DFT results

Task: estimate the PBEsol result for a (310)-oriented surface of tetragonal terbium magnesium germanide Tb2MgGe2 in No. 127.
Answer: surface energy σ 1.35 J m⁻²

Task: estimate the r2SCAN result for a (101)-oriented surface of orthorhombic gold phosphide AuP in No. 74.
Answer: surface energy σ 0.82 J m⁻²

Q: What does r2SCAN+rVV10 give for the (211) surface of YbPd3B in Pm-3m?
A: The surface energy σ is 1.57 J m⁻².

Task: estimate the r2SCAN result for a (321)-oriented surface of cubic Cr-Ga compound CrGa4 in No. 229 (spin-unpolarized).
Answer: surface energy σ 1.61 J m⁻²